(H$_3$O)HgF$_3$ (R$\bar{3}$) by r²SCAN+rVV10 → crystallographic density D$_x$ 5.67 g/cm3, signed distance to the hull of all other phases (positive above) 36 meV atom⁻¹, cohesive energy E$_c$ 3.10 eV atom⁻¹
Si$_6$C$_6$H$_7$ (Cm) by r2SCAN meta-GGA → crystallographic density D$_x$ 1.95 g/cm3, signed distance to the hull of all other phases (positive above) 52 meV atom⁻¹, cohesive energy E$_c$ 4.94 eV atom⁻¹
K11La13N2S23 (Pm) by r2SCAN meta-GGA → crystallographic density D$_x$ 3.64 g/cm3, signed distance to the hull of all other phases (positive above) 37 meV atom⁻¹, cohesive energy E$_c$ 4.94 eV atom⁻¹
Y$_3$Ir$_2$Ge$_6$ (Immm) by r2SCAN meta-GGA → crystallographic density D$_x$ 8.19 g/cm3, signed distance to the hull of all other phases (positive above) 174 meV atom⁻¹, cohesive energy E$_c$ 5.18 eV atom⁻¹, density of states at the Fermi energy 0.38 per eV per atom
CuTe$_2$ (P$\bar{3}$m1) by r²SCAN+rVV10 → crystallographic density D$_x$ 7.59 g/cm3, signed distance to the hull of all other phases (positive above) 31 meV atom⁻¹, cohesive energy E$_c$ 3.06 eV atom⁻¹, density of states at the Fermi energy 0.50 per eV per atom
Zr (Cmcm) by r2SCAN meta-GGA → crystallographic density D$_x$ 6.52 g/cm3, signed distance to the hull of all other phases (positive above) 24 meV atom⁻¹, cohesive energy E$_c$ 5.67 eV atom⁻¹, density of states at the Fermi energy 1.07 per eV per atom; vs measured: Zr (P63/mmc): density = 6.506 g/cm³ (at STP), cohesive energy = 611 kJ/mol (298 K)
LiBaMgGaSiN$_4$ (I4$_1$/a) by r²SCAN+rVV10 → crystallographic density D$_x$ 4.83 g/cm3, signed distance to the hull of all other phases (positive above) 90 meV atom⁻¹, cohesive energy E$_c$ 4.63 eV atom⁻¹
MgGa$_2$Al$_2$O$_7$ (P2$_1$/m) by r2SCAN meta-GGA → crystallographic density D$_x$ 4.53 g/cm3, signed distance to the hull of all other phases (positive above) 90 meV atom⁻¹, cohesive energy E$_c$ 5.56 eV atom⁻¹
Mn$_{15}$FeV$_4$N$_{20}$ (P4/m) by r2SCAN meta-GGA → crystallographic density D$_x$ 6.21 g/cm3, signed distance to the hull of all other phases (positive above) 47 meV atom⁻¹, cohesive energy E$_c$ 4.86 eV atom⁻¹, density of states at the Fermi energy 0.34 per eV per atom
Fe$_2$Co$_4$IrPt$_8$Al (P4/mmm) by r2SCAN meta-GGA → crystallographic density D$_x$ 15.94 g/cm3, signed distance to the hull of all other phases (positive above) 64 meV atom⁻¹, cohesive energy E$_c$ 5.56 eV atom⁻¹, density of states at the Fermi energy 0.41 per eV per atom
Ge$_4$Se$_3$S (Pm) by r²SCAN+rVV10 → crystallographic density D$_x$ 5.05 g/cm3, signed distance to the hull of all other phases (positive above) 31 meV atom⁻¹, cohesive energy E$_c$ 3.65 eV atom⁻¹
InAlP$_2$ (Cm) by r2SCAN meta-GGA → crystallographic density D$_x$ 3.68 g/cm3, signed distance to the hull of all other phases (positive above) 23 meV atom⁻¹, cohesive energy E$_c$ 3.73 eV atom⁻¹